compound, symmetry, case, method, result
orthorhombic RbTiCdAs2, Cccm, -, DFT (r2SCAN), D_calc 4.72 g/cc; energy relative to the most stable decomposition products 58 meV atom⁻¹; cohesive energy of the solid 3.14 eV atom⁻¹
rhombohedral NbCr3C3, R3m, -, DFT (r2SCAN), net magnetization 0.39 μ_B/atom
C24H20O2N8S16, P-1, (010) surface, r2SCAN+rVV10, surface energy σ 0.11 J m⁻²
monoclinic KCuVOF5, Cc, -, r2SCAN+U, D_calc 3.31 g/cc; energy relative to the most stable decomposition products 37 meV atom⁻¹